Calculated properties

compound	space group	case	observed	theory	remark	result
rhombohedral Y3LuO6	#146	biaxial ε∥ = +1.2%, (0001) plane	-	DFT (PBEsol)	doubtful	hole effective mass mh* harmonically averaged over directions 1.457 m_e
cubic RbF	#225	lattice fixed to that of CsF	unstrained RbF (NaCl structure, Fm-3m): Young's modulus = 33.35 GPa (polycrystal, 298 K, Voigt-Reuss-Hill average of single-crystal constants, from single-crystal elastic constants); unstrained RbF (rock salt, Fm-3m): Poisson's ratio = 0.299 (295 K, Hill average of single-crystal constants, ultrasonic pulse); unstrained RbF (rocksalt, Fm-3m): shear modulus = 13 GPa	MACE-MPA-0+D3(BJ) (machine-learned potential)	-	polycrystalline shear modulus in the Voigt-Reuss-Hill approximation 8.24 GPa; Hill-averaged Young's modulus 19.07 GPa; C11 17.14 GPa; C12 5.31 GPa; C44 10.30 GPa; Hill-averaged Poisson ratio 0.157
Cu3S2Se	P-6m2	-1.2% uniaxial strain along [0001]	-	DFT (PBEsol)	-	volume 17.1 Å3/atom
Hg4Se3Te	P3m1	-	-	r2SCAN meta-GGA	doubtful: it includes the strain energy of another functional's geometry	E_form -0.21 eV per atom